compound; system; theory; remark; result
bare TiN(100); "reaction [C2H5S]* + MoCl5 → Cl* + [C2H5S]MoCl4* at a full inhibitor layer of diethyl sulfide (bound by Et2S → C2H5S* + C2H5*; 2.2 per nm²), 1.78 nm² cell, gas at 10 Pa"; transition-state theory on r2SCAN+rVV10; "not checked against measurements; from a constrained structure, not a true saddle; no saddle was found; with estimated vibrations"; log10 of the site-normalized forward reaction rate in s⁻¹ at 400 °C, treating the reaction as irreversible 4.1
a-HfO2 slab with 6.7 surface OH per nm²; full inhibitor layer of butylsilane (bound by SiH3(nBu) + H* → SiC4H11* + H2), 1.19 nm² surface unit cell, packing density 4.2 molecules/nm²; ωB97M-V//r2SCAN+rVV10; "r2SCAN+rVV10 missed its lab check on layers' densities and losses; one patch of a glass that a learned potential made; this layer may not form"; average ΔE of reaction per molecule -1.36 eV
amorphous SiO2 with 4.1 OH per nm²; "reaction O-H* + Ru(EtCp)2 → O-Ru(EtCp)* + EtCpH (Ru(EtCp)2 = bis(ethylcyclopentadienyl)ruthenium) at a full inhibitor layer of (tert-butyl)(dimethylamino)dimethylsilane (bound by SiMe2(tBu)(NMe2) + H* → SiC6H15* + C2H7N; 2.1 per nm²), 1.45 nm² cell"; ωB97M-V//r2SCAN+rVV10; "not checked against measurements; an unconfirmed saddle; one patch of a glass that a learned potential made; the slab has a lower form"; "apparent activation energy relative to the separated reactants 1.54 eV; activation energy from the adsorbed state 2.49 eV"
bare W(110); "reaction WOCl4 → WOCl3* + Cl* at a full inhibitor layer of butanethiol (bound by BuSH → C4H9S* + ½ H2; 6.1 per nm²), less one molecule per cell,, 1.48 nm² cell, gas at 10 Pa"; transition-state theory on r2SCAN+rVV10; "not checked against measurements; a lower path may exist; from a constrained structure, not a true saddle; its electronic state is in doubt; the adsorbed precursor is ionized, so this holds only at about one per cell; the inhibitors move aside, over an unknown barrier; the rate leaves out the wait in a deeper state, so may be far too fast; the reference layer relaxed to a lower form; the top may be a constrained point on the way into the layer; with estimated vibrations"; "base-10 logarithm of the Arrhenius A factor for reaction from the adsorbed precursor state in s⁻¹ at 400 °C 12.2; log10 of the rate constant from the adsorbed state in s⁻¹ at 400 °C 9.1"